{"formula": "cubic Ir4ZnAl3", "sg": "Im-3m", "xc": "r2SCAN meta-GGA", "bulk modulus [GPa]": 249}
{"formula": "Li3PtGe3", "sg": "P-4m2", "xc": "DFT (PBEsol)", "bulk modulus [GPa]": 70}
{"formula": "orthorhombic Pd2PtCd2In", "sg": "Pmc21", "xc": "r2SCAN meta-GGA", "bulk modulus [GPa]": 137}
{"formula": "rhombohedral BiAlSe2", "sg": "R-3m", "xc": "r2SCAN meta-GGA", "bulk modulus [GPa]": 64}
{"formula": "Cu2Ag6Zn3Si2", "sg": "I-43m", "xc": "r2SCAN meta-GGA", "bulk modulus [GPa]": 110}
{"formula": "monoclinic Ag4CuI5", "sg": "C2/m", "xc": "r2SCAN+rVV10", "bulk modulus [GPa]": 20}
{"formula": "trigonal TiGe2O6", "sg": "P-31m", "xc": "r2SCAN meta-GGA", "bulk modulus [GPa]": 249}
{"formula": "rhombohedral MgBe4Te4S", "sg": "R3m", "xc": "r2SCAN+rVV10", "bulk modulus [GPa]": 60}
{"formula": "Co3RhSn3Ge3Te6", "sg": "R-3", "xc": "r2SCAN meta-GGA", "bulk modulus [GPa]": 83}
{"formula": "WMo3Se8", "sg": "P-6m2", "xc": "r2SCAN+rVV10", "bulk modulus [GPa]": 51}
{"formula": "tetragonal Ca5Ni2In", "sg": "I4/mcm", "xc": "r2SCAN meta-GGA", "bulk modulus [GPa]": 35}
{"formula": "ScHfN2", "sg": "I41/amd", "xc": "r2SCAN meta-GGA", "bulk modulus [GPa]": 251}
{"formula": "rhombohedral La12Sc7Ga12SbO48", "sg": "R-3", "xc": "r2SCAN meta-GGA", "bulk modulus [GPa]": 150}
{"formula": "GeO2", "sg": "C2/c", "experimental value": "GeO2 (rutile, P42/mnm): bulk modulus 258 GPa (K' fixed at 7)", "xc": "r2SCAN meta-GGA", "bulk modulus [GPa]": 88}
{"formula": "LuMg2S3", "sg": "P-3m1", "xc": "r2SCAN+rVV10", "bulk modulus [GPa]": 90}
{"formula": "monoclinic tin dioxide", "sg": "C2/m", "experimental value": "SnO2 (rutile, P42/mnm): bulk modulus 212.31 GPa (298 K, adiabatic, Hill average from single-crystal constants, ultrasonic pulse)", "xc": "r2SCAN meta-GGA", "bulk modulus [GPa]": 170}